Simulation summary

Within PW91, CsF6KMg2 (space group Fm-3m) (remark: doubtful: it includes the strain energy of another functional's geometry) is found to have an energy of mixing from KMgF3 and CsMgF3 in the Pm-3m structure of 13.30 meV/atom.